When vanadium digermanide (VGe2) (I4/mmm, tetragonal) is calculated with PBEsol, the compression modulus is 147 GPa.
We ran r2SCAN+SOC on HfZr4SiN2 (P-6m2, hexagonal) and found that its mean atomic volume is 16.7 A^3/atom.
We ran LDA on Rb2N2F (C2/m, monoclinic) (sheared by +1.2% between the [001] and [010] axes) and found that its calculated energy gap is 0.00 eV.
We ran HSE06 on NbInP2O8 (C2/m, monoclinic) and found that its calculated energy gap is 3.12 eV.
When AuAgEu2As2 (P-6m2, hexagonal) (+3% strain applied along the [1-100] axis) is calculated with r2SCAN, the mean atomic volume is 23.8 A^3/atom.
We ran rVV10 on MgMnSi (P4/nmm) and found that its mean atomic volume is 15.6 A^3/atom.
We ran PBEsol on gallium niobate (GaNbO4) (C2/m, monoclinic) (-0.75% strain applied along the [100] axis) and found that its strain-induced change in total energy is 0.390 meV per atom and its uniaxial tensile stress (negative in compression) is -1.284 GPa.
We ran PET-OMAD-S (machine-learned potential) on In2AlAs3 (P-3m1) and found that its softest optical mode frequency at q = 0 (negative if unstable) is 61.86 1/cm.